Crystal  Symmetry  Case  Theory  Calculated band-gap energy [eV]  measured
brookite TiO₂(010) surface  -  9.2 Å slab  DFT (PBEsol)  2.61  bulk TiO2 (brookite, Pbca): band gap 3.2 eV
chalcopyrite CuTlSe₂(110) surface  -  4.1 Å slab  DFT-LDA  0.33  -
gamma-AgI  -  -  PBE0  3.14  band gap 2.8 eV (zincblende)
B1 GeC(001) surface  -  19.5 Å slab  r2SCAN meta-GGA  0.00  -
HT-clinoenstatite MgSiO₃(001) surface  -  4.9 Å slab  HSE06@PBE  5.11  bulk MgSiO3 (enstatite, Pbca): band gap 8.8 eV (300 K, normal-incidence specular reflectance)
monoclinic ordered WS₁.₅Se₀.₅  Cm  -  HSE06@PBE  1.33  -
monoclinic SnSi₂O₆(001) surface  C2/c  7.7 Å slab  DFT-LDA  0.00  -
rock salt MgO(110) surface  -  9.0 Å slab  HSE06@PBE  3.62  bulk MgO (Fm-3m): band gap 7.7 eV (approximate)
tetragonal ordered Hf₀.₅Ti₀.₅O₂  I4₁/amd  -  HSE06 hybrid DFT  5.30  Hf0.5Ti0.5O2 (orthorhombic, Pbcn): optical gap 3.42 eV (film, as deposited, indirect allowed transition, XPS Hf:Ti 0.48:0.52, optical absorption)
Pb2SnS2Te  P3m1  (11-20) surface, 6.5 Å film  HSE03  0.76  -
trigonal In₂CO(112̄0) surface  P3m1  5.5 Å slab  PW91  0.00  -
orthorhombic CsO₃Cl(100) surface  Pmn2₁  13.1 Å slab  HSE06@PBE  6.55  -
monoclinic ordered MoSi₀.₅Ge₀.₅(100) surface  P2₁  4.9 Å slab  DFT (PBE)  0.00  -
tetragonal Y₂ScAlN₄  I4/mmm  -  DFT (PBEsol)  0.32  -
CaF₂  -  (111) slab, ~13 Å thick, outermost F replaced by H  DFT (PBE)  4.58  -
monoclinic Zr₄CN₃(010) surface  C2/m  8.0 Å slab  DFT (PBEsol)  0.00  -